{"formula": "F atom adsorbed on bare NiO(100)", "case": "areal density of adsorbates: 0.73 nm⁻²", "xc": "r2SCAN+rVV10", "remark": "the gap nearly closes, so it's sensitive to the cell and method; no Hubbard U", "shortest bond from adsorbate F to surface Ni [Å]": 1.81}